Calculations on Pb3Ge2Se5 [R-3m] (at 0.5 GPa) with DFT (PBE) yield a V/N of 26.8 Å³ per atom.
Calculations on Be3In [P-6m2] (on the lattice of Be3Al) with DFT-LDA yield a N(E) within ~0.2 eV of E_F of 0.233 states/eV per atom and an average v_F of 10.67 10⁵ m/s.
With PET-MAD-S 1.6+D3(BJ) (machine-learned potential), we obtain for Ru4Ge3C [R3, No. 146] an elastic constant C44 of 59.86 GPa.
With DFT-LDA, we obtain for alpha-SnO [P4/nmm] (+1% biaxial strain in the (001) plane) a N(E) within ~0.2 eV of E_F of 0.069 states/eV per atom, a strain energy of 1.675 meV per atom and a mean biaxial stress (tension positive) of 1.816 GPa.
Calculations on In2GaAlN4 [Cm] (+1.6% biaxial strain in the (001) plane) with DFT (PBEsol) yield a longest N–X distance (X = first-shell neighbor) of 2.193 Å and a relative change in the (001) interplanar spacing of -1.420 %.
Calculations on Al3Ga3InN7 [Cm, No. 8] with rSCAN (remark: doubtful: it includes the strain energy of another functional's geometry) yield an E_f of -1.00 eV atom⁻¹.
Calculations on BaSi2 [P-3m1, No. 164] (same cell size and shape as CaSi2) with WC (remark: doubtful) yield an average v_F of 5.918 10⁵ m/s.
With Vashishta (force field), we obtain for SiO2 [P212121, No. 19] (under biaxial strain of +0.75% in the (100) plane) a strain energy of 0.333 meV per atom and a mean biaxial stress (tension positive) of 0.515 GPa.